DFT results

| Formula | Symmetry | Theory | Result |
|---|---|---|---|
| hexagonal Sc-Au-Ga compound ScAuGa | P-6m2 | DFT-r2SCAN | bandgap calculated with spin–orbit coupling (SOC) 0.00 eV |
| Rb2ZnSbH | P21/m | r²SCAN+SOC | r2SCAN band gap with spin-orbit coupling 1.89 eV |
| triclinic sodium copper palladium fluoride NaCuPd2F8 | P-1 | DFT-r2SCAN | E_f -1.78 eV per atom |
| trigonal silver zinc chromium fluoride AgZnCrF6 | P-31c | r²SCAN+U | local magnetic moment on Cr 2.42 Bohr magnetons |
| monoclinic yttrium copper selenide Y3CuSe2 | C2/m | DFT-r2SCAN | average volume of yttrium atoms by Bader partitioning 16.5 Å^3; average volume of copper atoms by Bader partitioning 30.6 Å^3; average volume of selenium atoms by Bader partitioning 31.6 Å^3 |
| rhombohedral Ca-Y-Mg compound Ca2YMg9 | R-3m | DFT-r2SCAN | ρλ product along the least favorable axis 17.5 ×10⁻¹⁶ Ω m² |
| orthorhombic Mn-Fe-Al compound MnFe6Al | Cmmm | DFT-r2SCAN | cell volume per atom 12.0 A^3/atom |
| orthorhombic Pd-Au-Ga compound Pd6Au5Ga | Immm | DFT-r2SCAN | CIE 1976 lightness 82; redness (a*) 0.00; colour coordinate b* 6; CIE 1976 a,b chroma 6 |